Computed values

Compound & Symmetry & Method & Mass density [g/cm³] & Decomposition energy (negative if stable) [meV/atom] & Cohesive energy (E$_{coh}$) [eV per atom] & Density of states at the Fermi energy [per eV per atom] \\
\hline
BaCu$_{2}$W & No. 166 & r2SCAN & 7.95 & 592 & 3.88 & 0.50 \\